r2SCAN predicts that Y₄CoGe₈ (No. 25) (remark: the magnetic order is undecided) has a magnetic moment of 0.00 μB per atom.
HSE06 gives wurtzite BeTe (P63mc) a magnetic moment of 0.00 μB per atom.
r2SCAN predicts that GdI4 (C2/m) has a magnetic moment of 0.00 μB per atom.
r2SCAN gives Cu₄Zn₃Ga (No. 123) a magnetic moment of 0.00 μB per atom.
r2SCAN+rVV10 gives Zr7N8 (C2/m) a magnetic moment of 0.00 μB per atom.
r2SCAN gives ScPdGe (No. 189) a magnetic moment of 0.00 μB per atom.
r2SCAN gives MnNi₂ (No. 71) (remark: the magnetic order is undecided) a magnetic moment of 0.00 μB per atom.
r2SCAN gives Y₄Ir₇Ga₆ (No. 229) a magnetic moment of 0.00 μB per atom.